Computed values

Formula & Space group & Theory & Result \\
\hline
Li2ScGaBr6 & R3, rhombohedral & HSE06 & calculated minimum direct band gap 3.34 eV; calculated Eg (with SOC) 3.21 eV \\
NaTlCaF6 & P4_2nm, tetragonal & HSE06 & calculated minimum direct band gap 5.79 eV; calculated Eg (with SOC) 5.68 eV; calculated lowest direct energy gap with spin–orbit effects 5.78 eV \\
MnO(SeO4) & C2/c & HSE06 & calculated minimum direct band gap 1.97 eV \\
K3Li2IO6 & C2/m & r2SCAN & calculated minimum direct band gap 2.89 eV; calculated Eg (with SOC) 2.77 eV \\
ordered Cs2AgSb0.5P0.5 & Amm2, orthorhombic & HSE06 & calculated minimum direct band gap 1.70 eV; calculated Eg (with SOC) 1.65 eV; calculated lowest direct energy gap with spin–orbit effects 1.68 eV \\
LiSr3SbO6 & R-3c, rhombohedral & GW (G0W0 from r2SCAN) & calculated minimum direct band gap 6.21 eV; spectral weight of the quasiparticle peak at the VBM 0.78; renormalisation factor Z at the conduction-band minimum 0.85; calculated Eg (with SOC) 5.86 eV; calculated lowest direct energy gap with spin–orbit effects 6.21 eV \\
AgAl(SeO4)2 & C2/m, monoclinic & HSE06 & calculated minimum direct band gap 4.01 eV; calculated Eg (with SOC) 3.76 eV \\
ordered Mg0.75Hg0.25Br2 & R-3m, rhombohedral & r2SCAN+rVV10 & calculated minimum direct band gap 2.16 eV; calculated Eg (with SOC) 2.12 eV \\
C16H16Cl2N2O3 & P-1, triclinic & r2SCAN+rVV10 & calculated minimum direct band gap 2.84 eV \\
Ac2SbH3 & C2/m, monoclinic & HSE06 & calculated minimum direct band gap 1.53 eV; calculated Eg (with SOC) 1.30 eV; calculated lowest direct energy gap with spin–orbit effects 1.47 eV \\
Ba2PoO5 & C2/c, monoclinic & HSE06 & calculated minimum direct band gap 2.79 eV; calculated Eg (with SOC) 2.75 eV; calculated lowest direct energy gap with spin–orbit effects 2.83 eV \\
NaAl2O2(PO4) & C2/c, monoclinic & r2SCAN & calculated minimum direct band gap 5.35 eV \\